Si, point defect V_Si, charge +1, spin 1/2, about D2d symmetry, nucleus: Si with 4 Si at 2.34 to 2.39 Å, 2.35 Å from the atom with the most spin, mean of 8 alike
functional: HSE06 hybrid DFT
remark: the ground state is unsure; may not be the lowest state of this charge; not fully relaxed; not the lowest state that a search found
integrated spin magnetization in the atom's Voronoi volume: 0.021 electrons
site-projected net spin of s character (PAW sphere): 0.001 electrons
site-projected net spin of p character (PAW sphere): 0.006 electrons
d-orbital spin population in the atom's PAW sphere: 0.001 electrons

4H-SiC (space group P6_3mc, no. 186), point defect Si_C, 4H polytype, charge +1, spin 1/2, on the quasi-cubic site of C, about C1 symmetry, nucleus: Si with 3 C at 1.87 to 1.88 Å and 1 Si at 2.16 Å, 2.16 Å from the atom with the most spin
functional: HSE06 hybrid DFT
integrated spin magnetization in the atom's Voronoi volume: 0.001 electrons
site-projected net spin of s character (PAW sphere): -0.001 electrons
site-projected net spin of p character (PAW sphere): -0.003 electrons
d-orbital spin population in the atom's PAW sphere: 0.003 electrons